Simulation summary

CdGe2O5 [P-1], Au substituting for Cd, 1 in 4 by r²SCAN → cell spin magnetic moment 1 μB, largest atomic spin magnetic moment 0.533 μB
C14 Be2W [P63/mmc], neutral Be-on-W antisite, 36-atom cell by WC → average DOS within approximately ±0.4 eV of the Fermi level 0.273 states/eV per atom
trigonal Tl2GeF6 (11-20) surface [P-3m1, No. 164], thickness t = 5.8 Å by r²SCAN → EA 2.40 eV
cubic NpH2 [Fm-3m, No. 225] by MACE-MPA-0 (machine-learned potential) (remark: not the ground state) → B_0 56 GPa
trigonal Hf2Zr3N4 [P-3m1, No. 164] by r²SCAN → unit cell dimension a 3.229 angstrom, unit cell dimension c 13.19 angstrom
monoclinic Mg2CdTe3 (010) surface [Cc, No. 9], thickness t = 13.7 Å by HSE06 → EA 3.37 eV
hexagonal LaGdCd6 [P-6m2, No. 187] by HISS → average DOS within approximately ±0.4 eV of the Fermi level 0.462 states/eV per atom, spin polarization around the Fermi energy -3.82 %, largest atomic spin magnetic moment 7.266 μB
rhombohedral ordered Mg0.5Cd0.5Se (11-20) surface [R-3m, No. 166], thickness t = 3.9 Å by HSEsol → theoretical E_gap 2.11 eV